Simulation summary

## wurtzite AlN (P63mc), Li on Al's site next to a vacancy of N, charge 0, spin 1/2, about Cs symmetry, nucleus: Al with 3 N at 1.82 to 1.84 Å, 3.45 Å from the atom with the most spin
r2SCAN on HSE06 geometries results
remark: the isotropic part lacks core polarization
isotropic ²⁷Al HFCC: 16.4 MHz
²⁷Al anisotropic hyperfine constant b (A∥ = a + 2b): 7.83 MHz

## α-aluminum oxide, Hf–vacancy defect pair (Hf_Al–V_O), charge -2, spin 1/2, about C1 symmetry, nucleus: Al with 3 O at 1.92 to 2.08 Å, 2.63 Å from the atom with the most spin
HSE06 results
remark: the isotropic part lacks core polarization
isotropic ²⁷Al HFCC: 285 MHz
²⁷Al anisotropic hyperfine constant b (A∥ = a + 2b): 16.3 MHz